{"formula": "ordered Al0.75Ga0.25PS3Se", "sg": "P1", "case": "(001) plane strained biaxially by -0.5%", "xc": "DFT-PBEsol", "hole mass (harmonic mean over directions) [m_e]": 0.772, "energy relative to the unstrained cell [meV/atom]": 0.222, "mean in-plane stress, positive in tension [GPa]": -0.255}